Simulation summary

| crystal | symmetry | functional | calculated least direct gap [eV] |
|---|---|---|---|
| tetragonal MgAlGeN3 | I-42d | r²SCAN | 3.56 |
| pyroxene-type BiGaO3 | - | HSE | 3.17 |